{"formula": "CdPbBi2", "sg": "I-42d", "xc": "DFT (LDA)", "stiffness matrix element C33 [GPa]": 49.30, "stiffness matrix element C44 [GPa]": 15.41, "highest Γ-point phonon frequency of the simulation cell [cm^-1]": 140.0, "Hill-averaged Poisson ratio": 0.364, "speed of sound (longitudinal, polycrystalline) [km s⁻¹]": 2.555, "polycrystalline shear wave velocity [km s⁻¹]": 1.182}
{"formula": "silver selenide", "sg": "P2_12_12_1", "xc": "DFT (r2SCAN)", "remark": "without LO-TO splitting", "highest phonon wavenumber at q = 0 (without LO–TO splitting) [cm^-1]": 175}
{"formula": "IrGe", "sg": "Pnma", "xc": "AM05", "N(E) within ~0.4 eV of E_F [states/eV per atom]": 0.523}
{"formula": "CdMg5S5Se", "sg": "P3m1", "xc": "optB86b-vdW", "mean atomic volume [Å^3/atom]": 24}